{"compound": "Nb", "space_group": "Im-3m", "system": "Ru migration by the interstitial mechanism", "method": "PBEsol on r2SCAN geometries", "remark": "the same calculation in r2SCAN missed its lab check", "energy of the highest saddle above the substitutional guest [eV]": 3.84}